[HSE12] tetragonal magnesium sulfide (MgS) (space group P42/mnm), (0 0 1)-oriented surface, t_film = 10.2 Å (remark: doubtful: it includes the strain energy of another functional's geometry): surface energy γ = 0.66 J m⁻²
[WC] (1 1 0) α-rubidium telluride surface (space group Pnma), t_film = 9.4 Å (remark: doubtful: it includes the strain energy of another functional's geometry): surface energy γ = 0.22 J m⁻²